Calculated properties

Within r2SCAN, the CrRhSnO6 (110) surface (#102) (terminated by 3 O over Cr2Rh2Sn2O6) is found to have a work function Φ of 6.27 eV.
the La4Pd10In21 (001) surface (#12) (terminated by half a layer of In over In) was studied in r2SCAN, where its work function Φ equals 4.17 eV.
Within r2SCAN, the β-PdH (331) surface (terminated by H over Pd) is found to have a work function Φ of 4.83 eV.
The (10-11) surface of SrGa3(BO3)4 (R32) (ending in O over O and B) was studied in r2SCAN, where its work function Φ equals 6.54 eV.